Computed values

Calculations on the (100) facet of Ga₆TaY (I4mm, no. 107) (6.0-Å-thick slab) with r²SCAN yield a calculated band gap of 0.00 eV.
With PBEsol, we obtain for ordered In₀.₄Ga₀.₂Al₀.₄As (Cm, no. 8) a calculated band gap of 0.55 eV.
Calculations on ordered In₀.₅Al₀.₅Sb₀.₅As₀.₅ (P3m1, no. 156) with PBE yield a calculated band gap of 0.00 eV.
With WC, we obtain for a (0001) film of Fe₃Ni₂ (approximately 8 Å thick, {111} in cubic notation) a calculated band gap of 0.00 eV.